## AsSbSe3, sheet
PBEsol results
lowest zone-center optical phonon frequency (negative if imaginary): 57.32 cm⁻¹

## Sn2SSe (space group R-3m)
PET-MAD-S 1.6 (machine-learned potential) results
atomic volume: 26 A^3/atom

## dhcp aluminium
r2SCAN results
density of states within about 0.2 eV of the Fermi energy: 0.365 states/eV per atom
average band velocity magnitude at E$_F$: 13.54 10⁵ m/s

## LiAu7O4 (space group C2/m)
PBEsol results
average electron effective mass: 2.00 m_e

## trigonal V$_4$CN$_3$ (space group P3m1, No. 156)
r2SCAN results
density of states within about 0.2 eV of the Fermi energy: 0.686 states/eV per atom

## hexagonal ordered Nb$_{0.5}$Ta$_{0.5}$P (space group P$\bar{6}$m2, No. 187), under uniaxial strain of -3% in the [1$\bar{1}$00] direction
PET-OMAD-S (machine-learned potential) results
ΔE vs. the undeformed cell: 8.233 meV/atom
uniaxial stress (tension positive): -5.829 GPa

## LiMn2F7 (space group C2/c)
r2SCAN results
net magnetic moment μ: 0.8 μB/atom

## ZrMoN2 (space group P-6m2), -0.5% uniaxial strain along [1-100]
PET-OMAD-S (machine-learned potential) results
ΔE vs. the undeformed cell: 0.257 meV/atom
uniaxial stress (tension positive): -1.508 GPa